DFT results

Task: estimate the r2SCAN result for interstitial Ag in rutile GeO2 (P42/mnm).
Answer: Q_Bader(Ag), q = +3 1.16 e, Q_Bader(Ag), q = +2 0.92 e and Q_Bader(Ag), q = +1 0.57 e